Simulation summary

* Na$_{2}$Si$_{2}$O$_{5}$ glass, reaction Si-O + H2O → Si-OH + H-O of one molecule with one Si-O bond, at one 1.67 Å bond selected for low product energy, attacked Si coordinated by 4 O, leaving O by 2 Si and 1 Na, its other bonds at 92° and 150° to the breaking bond: r2SCAN+rVV10 (remark: a learned potential made the glass) computed supercell bandgap at the Γ point prior to insertion of the molecule 4.21 eV, computed zone-center band gap of the supercell with the intact molecule next to the reaction site 4.22 eV, computed E$_{LUMO}$ − E$_{HOMO}$ at Γ for the TS cell 3.45 eV, computed Γ–Γ gap of the periodic cell in the product configuration 4.15 eV
* OH-containing amorphous SiO$_{2}$ (OH/Si molar ratio 1/6, cell composition Si$_{36}$O$_{75}$H$_{6}$), reaction Si-O + HF → Si-F + H-O of one molecule with one Si-O bond, single reaction site picked for a low TS: breaking bond 1.64 Å, first shell of attacked Si 4 O, first shell of leaving O 2 Si, angle at leaving atom 120°: PBE0-D3(BJ) on r2SCAN+rVV10 geometries (remark: the glass is a bond-switching model) computed supercell bandgap at the Γ point prior to insertion of the molecule 8.28 eV, computed zone-center band gap of the supercell with the intact molecule next to the reaction site 8.31 eV, computed E$_{LUMO}$ − E$_{HOMO}$ at Γ for the TS cell 8.22 eV, computed Γ–Γ gap of the periodic cell in the product configuration 8.23 eV
* amorphous Si$_{28}$B$_{6}$P$_{4}$O$_{75}$ (BPSG, 3 B : 2 P : 14 Si), reaction P-O + HF → P-F + H-O of one molecule with one P-O bond, local environment of one typical 1.57 Å bond: 4 O around the attacked P, 1 P and 1 Si around the departing O, with a 134° bond angle at the latter: r2SCAN+rVV10 (remark: the glass is a bond-switching model) computed supercell bandgap at the Γ point prior to insertion of the molecule 5.78 eV, computed zone-center band gap of the supercell with the intact molecule next to the reaction site 5.75 eV, computed Γ–Γ gap of the periodic cell in the product configuration 5.73 eV
* Zn$_{2}$SiO$_{4}$ glass, reaction Si-O + H2O → Si-OH + H-O of one molecule with one Si-O bond, one reaction site chosen for a low transition state: 1.62 Å bond, attacked Si 4-fold coordinated by O, leaving O linked to 1 Si and 2 Zn, making angles of 95° and 142° with the bond: PBE0-D3(BJ) on r2SCAN+rVV10 geometries (remark: a learned potential made the glass; the attacked bond doesn't fully break) computed E$_{LUMO}$ − E$_{HOMO}$ at Γ for the TS cell 4.96 eV, computed Γ–Γ gap of the periodic cell in the product configuration 4.98 eV